1. rhombohedral ordered AlP0.25As0.5Sb0.25 (11-20) (R3m, rhombohedral), 8.2 Å thick: revTPSS (remark: doubtful: it includes the strain energy of another functional's geometry) E_surf 0.64 J/m^2
2. monoclinic Pb6SeS5 (010) (C2/m, monoclinic), 12.8 Å thick: PBE E_surf 0.28 J/m^2
3. hexagonal FeBC (10-10) (P63mc, hexagonal), 9.4 Å thick: LDA (remark: doubtful: it includes the strain energy of another functional's geometry) E_surf 2.53 J/m^2
4. hexagonal ordered W0.5Mo0.5C (11-20) (P-6m2, hexagonal), 4.3 Å thick: r²SCAN E_surf 3.80 J/m^2
5. Pd2GeSi (P21/m), (010) surface, 7.0 Å film: PBEsol E_surf 1.46 J/m^2
6. beta-BaZn2As2 (101) (I4/mmm, tetragonal), 11.7 Å thick: AM05 E_surf 0.70 J/m^2
7. body-centered tetragonal ZnO (100), 11.2 Å thick: PBE E_surf 0.57 J/m^2
8. ferroelectric orthorhombic ZrO2 (100), 8.0 Å thick: LDA (remark: doubtful) E_surf 1.67 J/m^2 [experiment: ZrO2 (monoclinic, P21/c): mean surface energy = 1.9 J/m² (surface enthalpy, derived from experimental data)]